According to r2SCAN meta-GGA, ordered Mg0.8Cd0.2S in R3m has a formation energy of -1.5 eV per atom.
At the r2SCAN meta-GGA level, ThMg2Si2 in P4/mmm shows a formation energy of -0.5 eV per atom.
According to r2SCAN+rVV10, Be2GeSiN4 in I-4 has a formation energy of -1.1 eV per atom.
According to r2SCAN meta-GGA, Ta5Ga2Sn in Fmmm has a formation energy of -0.2 eV per atom.
At the r2SCAN meta-GGA level, ScHf4N5 in Immm shows a formation energy of -2.0 eV per atom.
At the r2SCAN+rVV10 level, NiVTe2 in Pmna shows a formation energy of -0.4 eV per atom.
At the r2SCAN meta-GGA level, cubic pyrochlore Bi2Ti2O7 shows a formation energy of -2.4 eV per atom.
At the r2SCAN meta-GGA level, LiCa2Ge2 in C2/m shows a formation energy of -0.6 eV per atom.